Task: estimate the DFT-PBEsol result for fluorine at the coincidence-lattice interface between the (111) face of Rh and the (0001) face of Ti (1.00 nm² of interface per solute atom, supercell with 16:13 surface cells, rotation angle 13.9°, in-plane strains in Ti of 1.6% and 1.6%) (remark: not checked against measurements; an idealized interface, with no sites tried inside the Ti; a lower structure may exist).
Answer: segregation energy at the most stable site, relative to a substitutional site in bulk Rh (negative = favorable segregation) -4.65 eV

Task: estimate the rev-vdW-DF2//r²SCAN+rVV10 result for the reaction Ru(EtCp)2 → Ru(EtCp)* + EtCp* (Ru(EtCp)2 = bis(ethylcyclopentadienyl)ruthenium) at a full inhibitor layer of butylamine (bound by BuNH2 → C4H10N* + ½ H2; 6.1 per nm²), less one molecule per cell, on Cu(111) (clean surface) (slab cell with a surface area of 1.48 nm²) (remark: not checked against measurements; from a constrained structure, not a true saddle; the inhibitors move aside, over an unknown barrier).
Answer: ΔETS (vs. separated reactants) 5.90 eV, Ea from the adsorbed state 6.57 eV and ΔETS, inhibited minus uninhibited surface, each at its best site 5.80 eV